Computed values

## Fe2Pt3 (Fdd2)
r2SCAN results
formation energy: -0.24 eV/atom

## Nb2Pd5Pt5 (C2/m)
r2SCAN results
formation energy: -0.50 eV/atom

## I4Li2V (Cmmm)
r2SCAN+U+rVV10 results
formation energy: -1.11 eV/atom

## CrSe2 (R3m)
r2SCAN+rVV10 results
formation energy: -0.54 eV/atom

## C20H14O2 (P-1)
r2SCAN+rVV10 results
formation energy: -0.07 eV/atom

## Nb4S8Y (P63/mmc)
r2SCAN results
formation energy: -1.56 eV/atom

## Ni2SbTe (P-6m2)
r2SCAN results
formation energy: -0.20 eV/atom

## B2Ba2S6Sr (C2/m)
r2SCAN+rVV10 results
formation energy: -1.62 eV/atom

## CaIrNi4 (Cmmm)
r2SCAN results
formation energy: -0.13 eV/atom

## RbSrMnBr5 (C2/c)
r2SCAN+U+rVV10 results
formation energy: -1.83 eV/atom

## MgO12Sb3Sr4 (Im-3m)
r2SCAN results
formation energy: -2.41 eV/atom

## Al4Ni2ScY (Amm2)
r2SCAN results
formation energy: -0.67 eV/atom

## GaMg3 (P63/mmc)
r2SCAN results
formation energy: -0.09 eV/atom

## AcHI2 (R3m)
r2SCAN+rVV10 results
formation energy: -1.53 eV/atom

## GdIn (Pmmm)
r2SCAN results
formation energy: -0.61 eV/atom

## Al2Sc2Zn (P4/mbm)
r2SCAN results
formation energy: -0.42 eV/atom